Calculations on the (0001) surface of Mo8BS16Br3 (P-3) with r2SCAN+rVV10 yield a specific surface energy of 0.13 J m⁻². With r2SCAN meta-GGA, we obtain for a tetragonal Al4CuLi(115) slab (P4/mmm, tetragonal) a specific surface energy of 0.99 J m⁻². Calculations on a tetragonal TiPd2O6(111) slab (P4_2/mnm, tetragonal) with r2SCAN meta-GGA (remark: may be polar) yield a specific surface energy of 1.49 J m⁻². With r2SCAN+rVV10, we obtain for the (001) surface of Th2Sn5N2 (I4/mmm) a specific surface energy of 0.26 J m⁻².